Simulation summary

When BaCaAs₂ in #187 (-2% uniaxial strain along [1-100]) is calculated with optB88-vdW, the calculated energy band gap is 0.00 eV.